First-principles data

At the r2SCAN meta-GGA level, hafnium manganese boride (Hf2Mn5B4) in Fmmm, orthorhombic shows an average Bader charge of Hf of 1.68 e, an average Bader charge of Mn of 0.16 e and an average Bader charge of B of -1.04 e.